## orthorhombic potassium palladium selenide (K2Pd3Se4) (space group Fmmm)
HSE06 results
computed minimum direct band gap: 1.70 eV
bandgap calculated with spin–orbit coupling (SOC): 1.45 eV

## orthorhombic cesium magnesium telluride (Cs2MgTe2) (space group Ibam)
r2SCAN+rVV10 results
volume: 44 Å³ per atom

## orthorhombic ZnInGa2As3Te (space group Cmc21)
r²SCAN results
G: 33 GPa
elastic modulus: 84 GPa

## monoclinic As2SeS2 (space group C2/m)
r2SCAN+rVV10 results
computed minimum direct band gap: 1.21 eV

## tetragonal bismuth zinc tantalum oxide (BiZn2Ta3O12) (space group P-421m), compare: mixture
PBEsol results
PBEsol equilibrium volume: 11.80 Å³ per atom
formation energy calculated with the PBEsol functional: -2.169 eV/atom

## orthorhombic Mg-Pt-Sn compound MgPt3Sn5 (space group Imm2), (010) facet
r²SCAN results
E_surf: 0.8 J/m2

## orthorhombic Fe-Al compound FeAl6 (space group Cmcm)
r²SCAN results
transport spin polarization (negative if minority spins dominate): 0.00 %
smallest principal value of the plasma frequency tensor: 1.81 eV
maximum plasma frequency over all directions: 4.02 eV
ρλ product: 22.8 10⁻¹⁶ Ω m²
best-axis ρλ product: 16.4 10⁻¹⁶ Ω m²
ρλ figure of merit along the least favorable axis: 59.1 10⁻¹⁶ Ω m²

## monoclinic K6FeSb5S12 (space group C2)
r2SCAN+rVV10 results
G: 9 GPa
elastic modulus: 24 GPa

## monoclinic NaPtAsS2 (space group P21), (001) facet, against: InP
r2SCAN+rVV10 results
ionisation energy I at the semilocal level: 4.56 eV
electron affinity (semilocal DFT): 2.72 eV

## Ag2CuNbTe4 (space group P-42m), neutral Cu vacancy
r²SCAN results
vacancy-induced Δμ_tot: 0.00 Bohr magnetons

## NaSr2SbTe (space group P4/nmm)
r2SCAN+rVV10 results
formation enthalpy: -1.4 eV/atom

## trigonal Cs-Ti-Bi compound CsTi7Bi3 (space group P-3m1)
r2SCAN+rVV10 results
total magnetic moment per atom: 0.0 μB per atom

## triclinic palladium aluminum fluoride (PdAl4F15) (space group P-1)
r²SCAN results
remark: the magnetic order is undecided
largest atomic magnetic moment: 0.64 Bohr magnetons
saturation magnetic polarisation Js: 0.05 T
ferromagnetic stabilization energy relative to the lowest competing magnetic order: 0.0 meV per magnetic atom

## CaMgZnP2 (space group P2/m)
r²SCAN results
formation enthalpy: -1.0 eV/atom

## trigonal cesium scandium thorium selenide (Cs3Sc8Th3Se16) (space group P3m1)
PBEsol results
incompressibility: 51 GPa

## cubic boron monoarsenide
r2SCAN+rVV10 results
density: 5.23 g/cc
decomposition energy ΔEd (compound minus competing phases): 7 meV atom⁻¹
cohesive energy (E_coh): 4.80 eV/atom
expt.: density = 5.22 g/cm³ (zincblende, 300 K)

## Gd2Zr2O7 (space group Cc), (001) surface
r²SCAN results
E_surf: 1.1 J/m2

## rhombohedral Ni4BP7 (space group R3)
LDA results
total magnetic moment per atom: 0.0 μB per atom

## orthorhombic Li4Ba6Mg2NF17 (space group Cmmm)
r²SCAN results
density: 5.17 g/cc
decomposition energy ΔEd (compound minus competing phases): 35 meV atom⁻¹
cohesive energy (E_coh): 4.99 eV/atom

## K2V(PO4)2 (space group P-3), element: O
r2SCAN+U results
energy to create one oxygen vacancy on a crystal facet: 4.74 eV

## CeHf7O16 (space group P1)
r²SCAN results
remark: without LO-TO splitting
highest optical phonon frequency at Γ: 729 1/cm

## pyrite-type platinum dibismuthide (space group Pa-3)
r2SCAN+rVV10 results
average vacancy-set energy: 1.94 eV

## ScHfTaO6 (space group Pbcn), (010) surface, against: SiC
r²SCAN results
remark: from the mean of two faces 0.5 eV apart; about 0.9 eV more on a face of like energy
ionisation energy I at the semilocal level: 7.28 eV
electron affinity (semilocal DFT): 2.71 eV

## CaBiAlTiO6 (space group R3)
HSE06 results
computed minimum direct band gap: 4.68 eV
bandgap calculated with spin–orbit coupling (SOC): 4.05 eV